DFT results

NaLi3H4 (space group Cmmm, No. 65); r2SCANh; volume 10 Å³/atom
Ta2O5 (space group Pmmn, No. 59); DFT-r2SCAN; net magnetic moment 0.0 μB/atom